Computed values

1. gas-phase proton-transfer reaction RhF₆ + CH₃CH₂OH → Rh(CH₃CH₂O)F₅ + HF: ωB97X-D3(BJ) (remark: spin-contaminated) transition-state entropy at 298 K and 1 bar (relative to the separated reactants, doublet path, step 2 of 2) -125.8 J/(mol K), zero-point contribution to the transition-state enthalpy (relative to the separated reactants, doublet path, step 2 of 2) -9.4 kJ/mol